First-principles data

Task: estimate the r²SCAN result for a (110) slab of tetragonal SrCa2Al intermetallic (No. 99) (thickness t = 10.9 Å).
Answer: work function 2.74 eV

Q: What does HSE give for a (11-20) slab of rhombohedral strontium titanium oxide SrTiO3 (No. 148) (thickness t = 8.0 Å)?
A: The calculated smallest direct gap is 5.278 eV.
When bulk SrTiO3 (cubic perovskite, Pm-3m) is measured, the smallest direct gap is 3.75 eV (Γ-Γ).

Q: What does HISS+SOC give for the neutral oxygen self-interstitial (O(i)) in monoclinic lanthanum indium oxide La3InO3 (No. 12) (28 atoms/cell) (remark: doubtful: the cell may not be fully relaxed)?
A: The density of states within about 0.4 eV of the Fermi level is 0.249 states/eV per atom.

Q: What does r²SCAN give for neutral antisite tungsten on the zirconium sublattice (W(Zr)) in trigonal zirconium tantalum tungsten carbide Zr2Ta3WC6 (No. 164) (36-site supercell, all Δμ = 0 relative to the elemental phases) (remark: doubtful)?
A: The formation energy is 2.62 eV.

Task: estimate the GGA-PBEsol result for neutral antisite tin on the selenium sublattice (Sn(Se)) (site 2 of 4) in monoclinic Pb4SnSe4Te (No. 8) (30-site supercell, all Δμ = 0 relative to the elemental phases).
Answer: formation energy 2.47 eV

Q: What does BEEF-vdW give for the (11-20) surface of Co2Al5 (R-3m) (6.9 Å film)?
A: The net magnetic moment is 0.27 μB/atom.

Q: What does HSE give for a (100) slab of Ruddlesden–Popper NaLaTiO4 (thickness t = 5.6 Å)?
A: The calculated band gap is 3.92 eV.

Task: estimate the GGA-PBEsol result for the (110) surface of ZrPd2In (Fm-3m) (4.6 Å film).
Answer: density of states within about 0.2 eV of the Fermi level 0.814 states/eV per atom